r2SCAN meta-GGA run on intermetallic Fe6RhIr (P4/mmm, no. 123) finished: mean Bader basin volume (Fe) = 10.9 Å³, mean Bader basin volume (Rh) = 16.8 Å³, mean Bader basin volume (Ir) = 19.0 Å³
r2SCAN+rVV10 run on Tl2SnTe3 (thallium tin telluride) (Pnma, no. 62) finished: mean Bader basin volume (Tl) = 30.2 Å³, mean Bader basin volume (Sn) = 23.7 Å³, mean Bader basin volume (Te) = 39.6 Å³
r2SCAN meta-GGA run on intermetallic ScHfRuRh (P4mm, no. 99) finished: mean Bader basin volume (Sc) = 10.1 Å³, mean Bader basin volume (Hf) = 12.8 Å³, mean Bader basin volume (Ru) = 22.0 Å³, mean Bader basin volume (Rh) = 22.1 Å³
r2SCAN meta-GGA run on intermetallic TaAuZn (P4/nmm, no. 129) finished: mean Bader basin volume (Ta) = 16.6 Å³, mean Bader basin volume (Au) = 19.5 Å³, mean Bader basin volume (Zn) = 13.0 Å³
r2SCAN+rVV10 run on Na3YU2Te6 (sodium yttrium uranium telluride) (C2/m, no. 12) finished: mean Bader basin volume (Na) = 10.1 Å³, mean Bader basin volume (Y) = 16.7 Å³, mean Bader basin volume (U) = 24.4 Å³, mean Bader basin volume (Te) = 48.7 Å³
r2SCAN meta-GGA run on Sr2Pd4CuSb3 (strontium palladium copper antimonide) (P-4m2, no. 115) finished: mean Bader basin volume (Sr) = 19.1 Å³, mean Bader basin volume (Pd) = 22.4 Å³, mean Bader basin volume (Cu) = 16.5 Å³, mean Bader basin volume (Sb) = 25.7 Å³
r2SCAN meta-GGA run on MgZr4Se8 (magnesium zirconium selenide) (C2/m, no. 12) finished: mean Bader basin volume (Mg) = 6.1 Å³, mean Bader basin volume (Zr) = 13.8 Å³, mean Bader basin volume (Se) = 32.5 Å³
r2SCAN meta-GGA run on intermetallic ScPtCu (Cmcm, no. 63) finished: mean Bader basin volume (Sc) = 9.9 Å³, mean Bader basin volume (Pt) = 24.4 Å³, mean Bader basin volume (Cu) = 14.7 Å³
r2SCAN meta-GGA run on intermetallic Ti4NbFe5 (P4/mmm, no. 123) finished: mean Bader basin volume (Ti) = 9.6 Å³, mean Bader basin volume (Nb) = 14.1 Å³, mean Bader basin volume (Fe) = 15.7 Å³
r2SCAN meta-GGA run on FrLa3F10 (francium lanthanum fluoride) (Fm-3m, no. 225) finished: mean Bader basin volume (Fr) = 35.7 Å³, mean Bader basin volume (La) = 17.8 Å³, mean Bader basin volume (F) = 15.0 Å³
r2SCAN meta-GGA run on Sr2Pd3PtAs4 (strontium palladium platinum arsenide) (P-4m2, no. 115) finished: mean Bader basin volume (Sr) = 18.1 Å³, mean Bader basin volume (Pd) = 19.8 Å³, mean Bader basin volume (Pt) = 22.9 Å³, mean Bader basin volume (As) = 20.4 Å³
r2SCAN meta-GGA run on V6FeSi (vanadium iron silicide) (Pm-3, no. 200) finished: mean Bader basin volume (V) = 11.2 Å³, mean Bader basin volume (Fe) = 16.0 Å³, mean Bader basin volume (Si) = 17.5 Å³
r2SCAN meta-GGA run on intermetallic VMnRh6 (P4/mmm, no. 123) finished: mean Bader basin volume (V) = 8.9 Å³, mean Bader basin volume (Mn) = 10.0 Å³, mean Bader basin volume (Rh) = 15.0 Å³
r2SCAN+rVV10 run on Cs2KAcCl6 (cesium potassium actinium chloride) (P21/c, no. 14) finished: mean Bader basin volume (Cs) = 40.1 Å³, mean Bader basin volume (K) = 20.7 Å³, mean Bader basin volume (Ac) = 24.2 Å³, mean Bader basin volume (Cl) = 38.9 Å³
r2SCAN+U+rVV10 run on AuCrI4 (C2/c) finished: mean Bader basin volume (Au) = 32.9 Å³, mean Bader basin volume (Cr) = 11.8 Å³, mean Bader basin volume (I) = 43.2 Å³
r2SCAN meta-GGA run on intermetallic LaPd3In2 (Pnma, no. 62) finished: mean Bader basin volume (La) = 21.1 Å³, mean Bader basin volume (Pd) = 20.6 Å³, mean Bader basin volume (In) = 19.1 Å³
r2SCAN meta-GGA run on Fr2SiF6 (Fm-3m, no. 225) finished: mean Bader basin volume (Fr) = 39.7 Å³, mean Bader basin volume (Si) = 2.3 Å³, mean Bader basin volume (F) = 15.1 Å³
r2SCAN+U+rVV10 run on Cu2AlBr6 (copper aluminum bromide) (C2/m, no. 12) finished: mean Bader basin volume (Cu) = 14.3 Å³, mean Bader basin volume (Al) = 5.4 Å³, mean Bader basin volume (Br) = 36.5 Å³
r2SCAN+rVV10 run on K6AuCl5 (C2/m) finished: mean Bader basin volume (K) = 21.3 Å³, mean Bader basin volume (Au) = 48.4 Å³, mean Bader basin volume (Cl) = 39.4 Å³
r2SCAN meta-GGA run on intermetallic Pd7Pt (Fm-3m, no. 225) finished: mean Bader basin volume (Pd) = 14.7 Å³, mean Bader basin volume (Pt) = 17.0 Å³
r2SCAN meta-GGA run on Pd9Ag2Sn (P4/mmm) finished: mean Bader basin volume (Pd) = 15.8 Å³, mean Bader basin volume (Ag) = 15.1 Å³, mean Bader basin volume (Sn) = 15.0 Å³
r2SCAN meta-GGA run on Li2Ca (Fd-3m) finished: mean Bader basin volume (Li) = 4.9 Å³, mean Bader basin volume (Ca) = 35.0 Å³
r2SCAN meta-GGA run on TiVMnFe (P4mm) finished: mean Bader basin volume (Ti) = 10.4 Å³, mean Bader basin volume (V) = 11.2 Å³, mean Bader basin volume (Mn) = 15.8 Å³, mean Bader basin volume (Fe) = 15.9 Å³
r2SCAN meta-GGA run on BiCm3O3 (C2/m, no. 12) finished: mean Bader basin volume (Bi) = 40.4 Å³, mean Bader basin volume (Cm) = 19.8 Å³, mean Bader basin volume (O) = 14.5 Å³
r2SCAN meta-GGA run on Ca2Ir3Sn (R-3m) finished: mean Bader basin volume (Ca) = 12.8 Å³, mean Bader basin volume (Ir) = 23.5 Å³, mean Bader basin volume (Sn) = 18.8 Å³
r2SCAN meta-GGA run on MgNi4Si6 (I-42m) finished: mean Bader basin volume (Mg) = 5.5 Å³, mean Bader basin volume (Ni) = 13.8 Å³, mean Bader basin volume (Si) = 14.8 Å³
r2SCAN meta-GGA run on Tm6Ni2Ga (Immm) finished: mean Bader basin volume (Tm) = 20.9 Å³, mean Bader basin volume (Ni) = 23.8 Å³, mean Bader basin volume (Ga) = 34.3 Å³
r2SCAN+rVV10 run on BaAg2AsS4 (I222) finished: mean Bader basin volume (Ag) = 21.3 Å³, mean Bader basin volume (Ba) = 26.2 Å³, mean Bader basin volume (As) = 16.4 Å³, mean Bader basin volume (S) = 26.5 Å³
r2SCAN meta-GGA run on intermetallic WPd4Pt4 (I4/mmm, no. 139) finished: mean Bader basin volume (W) = 12.5 Å³, mean Bader basin volume (Pd) = 14.5 Å³, mean Bader basin volume (Pt) = 16.3 Å³
r2SCAN+rVV10 run on SrLa2Te4 (Imma) finished: mean Bader basin volume (Sr) = 20.7 Å³, mean Bader basin volume (La) = 23.7 Å³, mean Bader basin volume (Te) = 52.2 Å³
r2SCAN meta-GGA run on Pr12Re5C15 (praseodymium rhenium carbide) (P-62m, no. 189) finished: mean Bader basin volume (Pr) = 20.2 Å³, mean Bader basin volume (Re) = 21.8 Å³, mean Bader basin volume (C) = 14.9 Å³
r2SCAN+rVV10 run on Ba3Pd2P3 (Cmcm) finished: mean Bader basin volume (Ba) = 26.2 Å³, mean Bader basin volume (Pd) = 22.4 Å³, mean Bader basin volume (P) = 25.7 Å³